formula, space group, method, result
CaLa2Y2, R-3m, r2SCAN meta-GGA, imaginary part of the interband dielectric function at 3 eV 7.9; imaginary part of the interband dielectric function at 5 eV 2.3
Tm3Pt2Ga9, Immm, r2SCAN meta-GGA, imaginary part of the interband dielectric function at 3 eV 18; imaginary part of the interband dielectric function at 5 eV 9.1
LaSb2O6, P-31m, r2SCAN meta-GGA, imaginary part of the interband dielectric function at 3 eV 1.8; imaginary part of the interband dielectric function at 5 eV 1.6
Ta11Nb, Cmmm, r2SCAN meta-GGA, imaginary part of the interband dielectric function at 3 eV 15; imaginary part of the interband dielectric function at 5 eV 15
Y3Te2Se2, C2/m, r²SCAN+rVV10, imaginary part of the interband dielectric function at 0.5 eV 4.4; imaginary part of the interband dielectric function at 0.75 eV 2.7; imaginary part of the interband dielectric function at 1 eV 3.0; imaginary part of the interband dielectric function at 1.25 eV 2.6; imaginary part of the interband dielectric function at 1.5 eV 1.0; imaginary part of the interband dielectric function at 2 eV 0.79
Co4Al11, P-1, r2SCAN meta-GGA, imaginary part of the interband dielectric function at 0.5 eV 57; imaginary part of the interband dielectric function at 0.75 eV 31; imaginary part of the interband dielectric function at 1 eV 28; imaginary part of the interband dielectric function at 1.25 eV 27; imaginary part of the interband dielectric function at 1.5 eV 24; imaginary part of the interband dielectric function at 2 eV 22
Y3Ru2Rh, P4/mmm, r2SCAN meta-GGA, imaginary part of the interband dielectric function at 3 eV 9.7; imaginary part of the interband dielectric function at 5 eV 9.7
Ca6AgZn, I4/mmm, r2SCAN meta-GGA, imaginary part of the interband dielectric function at 0.5 eV 46; imaginary part of the interband dielectric function at 0.75 eV 25; imaginary part of the interband dielectric function at 1 eV 17; imaginary part of the interband dielectric function at 1.25 eV 15; imaginary part of the interband dielectric function at 1.5 eV 9.8; imaginary part of the interband dielectric function at 2 eV 3.6